Computed values

[r²SCAN] Mg₃₀CdZnO₃₂ (space group #123), at 600 K: frequency at which the normalised accumulated lattice thermal conductivity for 100 nm crystallites reaches 50% = 131 cm-1, frequency at which the normalised accumulated lattice thermal conductivity for 100 nm crystallites reaches 90% = 371 cm-1
[r²SCAN+rVV10] BiSe2 (space group C2/m), at 600 K: frequency at which the normalised accumulated lattice thermal conductivity for 100 nm crystallites reaches 50% = 32 cm-1, frequency at which the normalised accumulated lattice thermal conductivity for 100 nm crystallites reaches 90% = 95 cm-1
[r²SCAN] NaDyS₂ (space group #166), at 600 K: frequency at which the normalised accumulated lattice thermal conductivity for 100 nm crystallites reaches 50% = 74 cm-1, frequency at which the normalised accumulated lattice thermal conductivity for 100 nm crystallites reaches 90% = 143 cm-1
[r²SCAN] InAlO₃ (space group #148), at 600 K: frequency at which the normalised accumulated lattice thermal conductivity for 100 nm crystallites reaches 50% = 95 cm-1, frequency at which the normalised accumulated lattice thermal conductivity for 100 nm crystallites reaches 90% = 361 cm-1